First-principles data

HISS run on substitutional aluminum (Al_Ga) with additional hydrogen near the a-SiO2/a-InGaZnO4 heterointerface, 6.4 Å deep in a-InGaZnO4, measured from interface 1 (remark: one site in one model; not checked against measurements) finished: binding energy (positive if bound) relative to a free H atom (Fermi level at the VBM of amorphous InGaZnO4) = 6.11 eV, binding energy (positive if bound) relative to a free H atom (Fermi level at mid-gap of amorphous InGaZnO4) = 4.33 eV, binding energy (positive if bound) relative to a free H atom (Fermi level at the CBM of amorphous InGaZnO4) = 2.55 eV